According to PBEsol, ZnHfO3 in R3c (ε = +1.5% along [1-100], all other strain components zero) has a lowest zone-center optical phonon frequency (negative if imaginary) of 67.84 cm^-1, a ⟨ε_∞⟩ of 4.853 and a long-wavelength index of refraction (isotropic average) of 2.203.
According to r²SCAN, CdAgBi in P63mc has a lowest zone-center optical phonon frequency (negative if imaginary) of 35.17 cm^-1.